Calculated properties

| Crystal | Symmetry | Method | Remark | Mixing enthalpy with respect to P2/m CoFePdNi and P2/m CoFePtNi [meV per atom] |
|---|---|---|---|---|
| Co$_{4}$Fe$_{4}$Pd$_{3}$PtNi$_{4}$ | C2/m, monoclinic | BEEF-vdW | doubtful: it includes the strain energy of another functional's geometry | -0.300 |